Calculated properties

[r2SCAN on HSE06 geometries] cubic diamond (C), substitutional manganese dopant, charge +1, spin 1, about C3v symmetry, nucleus: C with 4 C at 1.54 Å, 3.56 Å from the atom with the most spin, mean of 6 alike: site spin magnetisation (Voronoi-cell integration) = 0.000 electrons
[r2SCAN on HSE06 geometries] hexagonal La2O3 (space group P-3m1), vacancy of O next to interstitial H, charge -3, spin 1, on the O site with 4 La at a mean 2.39 Å, about C3v symmetry, nucleus: La with 7 O at 2.34 to 2.76 Å, 4.02 Å from the atom with the most spin, mean of 6 alike (remark: not fully relaxed): site spin magnetisation (Voronoi-cell integration) = 0.004 electrons
[r2SCAN on HSE06 geometries] cubic Y2O3, Bi_Y defect, charge -1, spin 1/2, on the Y site with 6 O at a mean 2.28 Å, about C3 symmetry, nucleus: Bi with 6 O at 2.37 to 2.61 Å, part of the defect and with the most spin (remark: this charge is never the stable one): site spin magnetisation (Voronoi-cell integration) = 0.452 electrons
[DD-PBE0 on HSE06 geometries] alpha-GaN, P_N-Fe_Ga pair, charge 0, spin 5/2, about C3v symmetry, nucleus: Fe with 3 N at 1.95 Å and 1 P at 2.25 Å, part of the defect and with the most spin: site spin magnetisation (Voronoi-cell integration) = 3.941 electrons
[r2SCAN on HSE06 geometries] zinc-blende GaAs (space group F-43m), N on As's site next to Se on As's site, charge 0, spin 1/2, about Cs symmetry, nucleus: Ga with 1 N at 2.07 Å and 3 As at 2.49 to 2.50 Å, 3.29 Å from the atom with the most spin (remark: this charge is never the stable one; the cell is far too small for this state): site spin magnetisation (Voronoi-cell integration) = 0.030 electrons
[r2SCAN on HSE06 geometries] monoclinic HfO2 (space group P21/c), S on O's site next to a vacancy of O, charge +1, spin 1/2, on the O site with 3 Hf at a mean 2.08 Å and the O site with 3 Hf at a mean 2.08 Å, about C1 symmetry, nucleus: Hf with 7 O at 2.04 to 2.24 Å, 3.89 Å from the atom with the most spin: site spin magnetisation (Voronoi-cell integration) = 0.007 electrons
[PBEsol on HSE06 geometries] cubic InP (space group F-43m), In_P defect, charge -1, spin 1/2, about Cs symmetry, nucleus: P with 4 In at 2.54 to 2.61 Å, 4.14 Å from the atom with the most spin, mean of 2 alike: site spin magnetisation (Voronoi-cell integration) = 0.047 electrons
[PBEsol on HSE06 geometries] quartz (SiO2) (space group P3221), K_i-C_O pair, charge 0, spin 1/2, about C1 symmetry, nucleus: Si with 3 O at 1.61 to 1.65 Å and 1 C at 1.84 Å, part of the defect, 1.84 Å from the atom with the most spin: site spin magnetisation (Voronoi-cell integration) = 0.023 electrons
[HSE06] 4H-SiC (space group P63mc), Be on Si's site next to vanadium (V, which isn't a vacancy) on Si's site, 4H polytype, charge 0, spin 1/2, on the hexagonal site of Si and the quasi-cubic site of Si, about C1 symmetry, nucleus: Si with 4 C at 1.86 to 1.90 Å, 1.86 Å from the atom with the most spin, the 3rd highest in isotropic coupling's size of 3 such: site spin magnetisation (Voronoi-cell integration) = 0.003 electrons, net s-electron spin within the atom's projector augmented-wave sphere = -0.003 electrons, p-orbital spin population in the atom's PAW sphere = -0.007 electrons, d-orbital spin population in the atom's PAW sphere = 0.008 electrons
[DD-PBE0 on HSE06 geometries] monoclinic ZrO2, Os_Zr defect, charge 0, spin 1, about C1 symmetry, nucleus: Zr with 7 O at 2.04 to 2.31 Å, 3.41 Å from the atom with the most spin: site spin magnetisation (Voronoi-cell integration) = 0.004 electrons
[DD-PBE0 on HSE06 geometries] zinc-blende GaP (space group F-43m), P on Ga's site, charge +1, spin 1/2, about C3v symmetry, nucleus: Ga with 4 P at 2.34 to 2.36 Å, 2.34 Å from the atom with the most spin, mean of 3 alike: site spin magnetisation (Voronoi-cell integration) = 0.013 electrons
[HSE06] β-Si3N4, Ir_Si defect, charge 0, spin 1/2, about Cs symmetry, nucleus: Ir with 5 N at 1.86 to 2.49 Å, part of the defect and with the most spin: site spin magnetisation (Voronoi-cell integration) = 0.571 electrons, net s-electron spin within the atom's projector augmented-wave sphere = 0.034 electrons, p-orbital spin population in the atom's PAW sphere = 0.021 electrons, d-orbital spin population in the atom's PAW sphere = 0.490 electrons, f-projected spin magnetization within the atom's PAW sphere = 0.001 electrons
[PBEsol on HSE06 geometries] ZrSiO4 (space group I41/amd), Al on Si's site, charge 0, spin 1/2, about Cs symmetry, nucleus: Al with 4 O at 1.70 to 1.82 Å, part of the defect, 1.82 Å from the atom with the most spin (remark: a lower, rearranged state exists): site spin magnetisation (Voronoi-cell integration) = -0.005 electrons
[PBEsol on HSE06 geometries] wurtzite AlN (space group P63mc), Fe on Al's site, charge +1, spin 2, about C3v symmetry, nucleus: Fe with 4 N at 1.89 to 1.91 Å, part of the defect and with the most spin: site spin magnetisation (Voronoi-cell integration) = 3.157 electrons
[r2SCAN on HSE06 geometries] alpha-Al2O3 (space group R-3c), Ge on Al's site next to Mg on Al's site, charge +1, spin 1/2, about C1 symmetry, nucleus: O with 4 Al at 1.87 to 2.03 Å, 2.56 Å from the atom with the most spin (remark: HSE06, which gave the structure, may spread the hole too far): site spin magnetisation (Voronoi-cell integration) = 0.132 electrons
[r2SCAN on HSE06 geometries] rutile SnO2 (space group P42/mnm), Pt on Sn's site, charge +1, spin 1/2, about D2h symmetry, nucleus: Sn with 6 O at 2.05 to 2.16 Å, 3.73 Å from the atom with the most spin, mean of 4 alike: site spin magnetisation (Voronoi-cell integration) = -0.002 electrons
[HSE06] diamond cubic Si (space group Fd-3m), S on Si's site next to Sb on Si's site, charge 0, spin 1/2, about C3v symmetry, nucleus: Si with 4 Si at 2.35 to 2.37 Å, 3.75 Å from the atom with the most spin, mean of 6 alike (remark: the cell is far too small for this state): site spin magnetisation (Voronoi-cell integration) = 0.013 electrons, net s-electron spin within the atom's projector augmented-wave sphere = 0.002 electrons, p-orbital spin population in the atom's PAW sphere = 0.001 electrons, d-orbital spin population in the atom's PAW sphere = 0.001 electrons
[r2SCAN on HSE06 geometries] rutile TiO2 (space group P42/mnm), Mn on Ti's site, charge -1, spin 2, about D2h symmetry, nucleus: Ti with 6 O at 1.89 to 2.00 Å, 2.9 Å from the atom with the most spin, mean of 2 alike: site spin magnetisation (Voronoi-cell integration) = 0.029 electrons
[DD-PBE0 on HSE06 geometries] zinc-blende SiGe, Y_Si defect, an ordered alloy, charge 0, spin 1/2, about Cs symmetry, nucleus: Si with 4 Ge at 2.37 to 2.42 Å, 2.37 Å from the atom with the most spin, mean of 2 alike (remark: sensitive to the k-mesh): site spin magnetisation (Voronoi-cell integration) = 0.019 electrons
[PBEsol on HSE06 geometries] cubic In2O3, O_i-Hf_In pair, charge 0, spin 1/2, on the In site with 6 O at a mean 2.19 Å, about C1 symmetry, nucleus: In with 6 O at 2.12 to 2.27 Å, 2.58 Å from the atom with the most spin (remark: this charge is never the stable one): site spin magnetisation (Voronoi-cell integration) = 0.005 electrons
[HSE06] HfZrO4 (space group Pc), H_i-Al_Zr pair, polar orthorhombic phase, Hf and Zr in alternate (001) planes, charge +1, spin 1/2, about C1 symmetry, nucleus: Hf with 7 O at 2.05 to 2.27 Å, 2.11 Å from the atom with the most spin (remark: a lower, rearranged state exists): site spin magnetisation (Voronoi-cell integration) = -0.008 electrons, d-orbital spin population in the atom's PAW sphere = -0.008 electrons
[HSE06] hafnon (HfSiO4), Y_Hf-F_O pair, charge -1, spin 1/2, about Cs symmetry, nucleus: Si with 3 O at 1.63 to 1.64 Å and 1 F at 1.95 Å, with the most spin (remark: this charge is never the stable one): site spin magnetisation (Voronoi-cell integration) = 0.416 electrons, net s-electron spin within the atom's projector augmented-wave sphere = 0.067 electrons, p-orbital spin population in the atom's PAW sphere = 0.104 electrons, d-orbital spin population in the atom's PAW sphere = 0.037 electrons
[DD-PBE0 on HSE06 geometries] β-Ga2O3 (space group C2/m), Fe on Ga's site next to S on O's site, charge +2, spin 5/2, on the O site with 3 Ga at a mean 1.91 Å and the Ga site with 6 O at a mean 2.00 Å, about C1 symmetry, nucleus: Fe with 5 O at 1.94 to 2.10 Å and 1 S at 2.63 Å, part of the defect and with the most spin: site spin magnetisation (Voronoi-cell integration) = 4.270 electrons